Simulation summary

r2SCAN+U+rVV10 gives MnBr2 (P-3m1) an elastic stiffness constant C11 of 60.6 GPa, an elastic stiffness constant C12 of 19.2 GPa, an elastic stiffness constant C13 of 9.1 GPa, an elastic stiffness constant C33 of 25.2 GPa, an elastic stiffness constant C44 of 6.2 GPa and an elastic stiffness constant C14 of -1.8 GPa.

r2SCAN predicts that MgPd7Te2 (I4/mmm) has an elastic stiffness constant C11 of 151 GPa, an elastic stiffness constant C12 of 110 GPa, an elastic stiffness constant C13 of 116 GPa, an elastic stiffness constant C33 of 164 GPa, an elastic stiffness constant C44 of 58.2 GPa and an elastic stiffness constant C66 of 48.9 GPa.

r2SCAN predicts that CoFe2Se4 (Cm) has an elastic stiffness constant C46 of 1.2 GPa.

r2SCAN+U predicts that Fe2TiV3(PO4)6 (P1) has an elastic stiffness constant C45 of -5.6 GPa, an elastic stiffness constant C46 of -3.9 GPa and an elastic stiffness constant C56 of 2.8 GPa.

r2SCAN predicts that NaCu3V4O12 (Im-3) has an elastic stiffness constant C11 of 448 GPa, an elastic stiffness constant C12 of 133 GPa and an elastic stiffness constant C44 of 109 GPa.

r2SCAN gives InF3 (Pnma) an elastic stiffness constant C44 of 12.3 GPa, an elastic stiffness constant C55 of 56.8 GPa and an elastic stiffness constant C66 of 10.2 GPa.

r2SCAN gives NiZnGe (I4/mmm) an elastic stiffness constant C11 of 180 GPa, an elastic stiffness constant C12 of 72.1 GPa, an elastic stiffness constant C13 of 102 GPa, an elastic stiffness constant C33 of 184 GPa, an elastic stiffness constant C44 of 62.1 GPa and an elastic stiffness constant C66 of 31.8 GPa.

r2SCAN+U gives Mn2Sn3O8 (C2/m) an elastic stiffness constant C44 of 62.6 GPa, an elastic stiffness constant C55 of 44.7 GPa, an elastic stiffness constant C66 of 18.4 GPa, an elastic stiffness constant C15 of 12.3 GPa, an elastic stiffness constant C25 of -11.4 GPa and an elastic stiffness constant C35 of -37.4 GPa.

r2SCAN gives Fe2Ni8Ir (C2/m) an elastic stiffness constant C11 of 368 GPa, an elastic stiffness constant C12 of 183 GPa, an elastic stiffness constant C13 of 112 GPa, an elastic stiffness constant C22 of 294 GPa, an elastic stiffness constant C23 of 183 GPa and an elastic stiffness constant C33 of 367 GPa.

r2SCAN predicts that Ag5Sn (C2/m) has an elastic stiffness constant C46 of -14.3 GPa.

r2SCAN gives Sc2NiPt3Ga2 (P3m1) an elastic stiffness constant C11 of 220 GPa, an elastic stiffness constant C12 of 146 GPa, an elastic stiffness constant C13 of 111 GPa, an elastic stiffness constant C33 of 222 GPa, an elastic stiffness constant C44 of 48.4 GPa and an elastic stiffness constant C14 of 5.7 GPa.

r2SCAN+U gives MnZrSnO6 (P42nm) an elastic stiffness constant C11 of 274 GPa, an elastic stiffness constant C12 of 187 GPa, an elastic stiffness constant C13 of 151 GPa, an elastic stiffness constant C33 of 438 GPa, an elastic stiffness constant C44 of 105 GPa and an elastic stiffness constant C66 of 208 GPa.

r2SCAN gives CsUNbO6 (P21/c) an elastic stiffness constant C11 of 29.6 GPa, an elastic stiffness constant C12 of 25.7 GPa, an elastic stiffness constant C13 of 19.8 GPa, an elastic stiffness constant C22 of 92.8 GPa, an elastic stiffness constant C23 of 37.6 GPa and an elastic stiffness constant C33 of 91.9 GPa.

r2SCAN+rVV10 gives YScTe3 (P21/m) an elastic stiffness constant C44 of 21.4 GPa, an elastic stiffness constant C55 of 17.6 GPa, an elastic stiffness constant C66 of 19.1 GPa, an elastic stiffness constant C15 of 1.4 GPa, an elastic stiffness constant C25 of 2.0 GPa and an elastic stiffness constant C35 of 9.2 GPa.

r2SCAN+rVV10 predicts that C7H3N2O6Rb (C2/c) (remark: elastically unstable) has an elastic stiffness constant C11 of 19.6 GPa, an elastic stiffness constant C12 of 7.4 GPa, an elastic stiffness constant C13 of 12.8 GPa, an elastic stiffness constant C22 of 44.7 GPa, an elastic stiffness constant C23 of 16.9 GPa and an elastic stiffness constant C33 of 25.3 GPa.

r2SCAN gives CsZn4(BO3)(PO4)2 (P21/m) an elastic stiffness constant C46 of -2.4 GPa.